| compound | theory | result |
|---|---|---|
| Σ = 13 (320) tungsten grain boundary with B inserted into interstice 1 | DFT-r2SCAN | grain boundary segregation energy per defect -4.02 eV; GB expansion eGB 0.369 Å; specific resistance γR 1.205 fΩ m² |
| Σ9(114) grain boundary in Co (structure 2) with C at interstitial sites 1 and 3 | DFT-r2SCAN | grain boundary segregation energy per defect -0.797 eV; GB energy 0.193 J/m^2; GB expansion eGB 0.328 Å; specific resistance γR 0.9262 fΩ m² |
| S-doped Ru (10-13) GB (substitutional, loose + tight sites, 2× cell) | DFT-r2SCAN | grain boundary segregation energy per defect -0.63 eV; GB expansion eGB 0.799 Å; specific resistance γR 0.6836 fΩ m² |
| a Σ13(510) grain boundary in Mo with C in hole 1 and C in hole 2 and C in hole 3 | PET-MAD (a learned potential) | grain boundary segregation energy per defect -1.45 eV; GB energy -1.07 J/m^2; GB expansion eGB 0.497 Å |
| S-decorated Cu Σ27(115) grain boundary (structure II, interstitial position 3) | r2SCAN (our DFT code, on a learned potential's structure, coarse mesh) | grain boundary segregation energy per defect -0.422 eV; GB energy 0.412 J/m^2 |
| Σ13(510) grain boundary in Mo with vacancies at both the loose site and the tight site | PET-MAD (a learned potential) | grain boundary segregation energy per defect -2.64 eV; GB energy 1.69 J/m^2; GB expansion eGB 0.154 Å |
| Σ17(223) grain boundary in Cu with C at both interstitial site 1 and the loose substitutional site | PET-MAD (a learned potential) | grain boundary segregation energy per defect -0.103 eV; GB energy 0.587 J/m^2; GB expansion eGB 0.579 Å |
| Σ19(116) Mo grain boundary with S at interstitial sites 1 and 3 | DFT-r2SCAN | grain boundary segregation energy per defect -2.99 eV; GB energy -0.983 J/m^2; GB expansion eGB 0.839 Å; specific resistance γR 1.214 fΩ m² |
| a (10-15) grain boundary in Ru with C in hole 2 and C for its roomy atom and S for its tight atom | r2SCAN (our DFT code, on a learned potential's structure, coarse mesh) | grain boundary segregation energy per defect -1.03 eV |
| a Σ7 twist (111) grain boundary in Ir with Cl for its roomy atom | PET-MAD (a learned potential) | grain boundary segregation energy per defect -1.47 eV; GB expansion eGB 0.495 Å |
| Σ13(134) grain boundary in Cu with S in hole 1 and C in hole 2 and O for its roomy atom | PET-MAD (a learned potential) | grain boundary segregation energy per defect -0.727 eV; GB energy -0.16 J/m^2; GB expansion eGB 1.22 Å |
| Σ27(115) grain boundary in Cu with O in hole 1 and O in hole 2 and O in hole 3 | PET-MAD (a learned potential) | grain boundary segregation energy per defect -0.883 eV; GB energy -1.78 J/m^2; GB expansion eGB 1.50 Å |
| Co Σ5(310) GB with B_i (site 1) + S_i (site 2) | PET-OMATPES (a learned potential) | grain boundary segregation energy per defect -1.72 eV; GB energy -1.37 J/m^2; GB expansion eGB 1.04 Å |
| a Σ3(112) grain boundary in Cu with its roomy atom taken out | PET-MAD (a learned potential) | grain boundary segregation energy per defect -1.01 eV; GB energy 0.841 J/m^2; GB expansion eGB 0.211 Å |
| Σ13(510) tungsten grain boundary decorated with one chlorine atom in each of interstitial voids 1 and 2 | r2SCAN (VASP, on a learned potential's structure, coarse mesh) | grain boundary segregation energy per defect -3.02 eV; GB energy -1.26 J/m^2 |
| second form of the Σ = 5 (210) CSL boundary in copper with C inserted at interstitial position 2 and O in place of Cu at the roomy position | r2SCAN (our DFT code, on a learned potential's structure, coarse mesh) | grain boundary segregation energy per defect -0.871 eV; GB energy 0.112 J/m^2 |